Calculated properties

At the WC level, In2Pd2Co in P3m1 shows a net moment of 0.26 μB/atom.
At the HISS level, CuFr5O2Te in P4/mmm (remark: without LO-TO splitting) shows a top optical phonon of 618 cm-1.
At the HSE level, AlB2N3 in P-4m2 (at 3 GPa) shows a computed smallest direct gap of 4.714 eV.
At the HSE level, InScLuMg in F-43m shows a computed band gap of 0.00 eV.